GaN [P63mc, no. 186], ordered alloy formed by replacing 1 out of every 2 Ga atoms with Sc, wurtzite, charge-neutral GaScN2 supercell, space group P3m1, Sc occupying entire (0001) planes | r2SCAN meta-GGA (remark: good to about 1 Å³) | volume change per Sc atom (from the pure host) 5.9 Å³